DFT results

Mo(CO)6(ads) on bare β-phase Ga2O3(010), non-dissociative adsorption, θ = 0.73 nm⁻²; r²SCAN+rVV10 (remark: the surface is metastable, as it has a lower form); net Bader charge on the adsorbate 0.15 e; vacuum level shift on adsorption -0.73 eV
lone Pt adatom on TiN(111) with O filling all the sites that the next N layer would occupy; r²SCAN+rVV10 (remark: this method missed its lab check on metal adatoms; the adatom is metastable, as it's lower once it enters or rearranges the surface; an idealized termination); adsorption energy from the free atom (negative if bound) -1.985 eV
bare α-Al2O3 (0001) substrate, surface Al atom (bonded to 3 O, and to C of the adsorbate; 0.6 Å above the adsorbate-free surface's top heavy atom; one of 2 alike) beside reacted AlEt3 (split into C2H5Al (on O) and 2 × C2H5 (on Al)), adsorption density 0.73 nm⁻²; HSE06 ΔSCF on r²SCAN+rVV10 geometries (remark: its lab check passed, but had no case like this; its calibration, in a metal, may not carry over; other products may be lower); core-level Al 2p3/2 binding energy (from the vacuum level of the adsorbate-free surface, calibrated to one measured line) 77.38 eV
gaseous Ge(OH)(dmamp), name: (1-dimethylamino-2-methyl-2-propoxo)(hydroxo)germanium; ωB97M-V//ωB97X-D3(BJ); Ge 4p share of the orbital emptied by vertical ionization 30 %; O 2p share of the orbital emptied by vertical ionization 27 %; Ge 4s share of the orbital emptied by vertical ionization 27 %; C 2p share of the orbital emptied by vertical ionization 6 %; N 2p share of the orbital emptied by vertical ionization 5 %; root-mean-square radius of the orbital emptied by vertical ionization 1.9 Å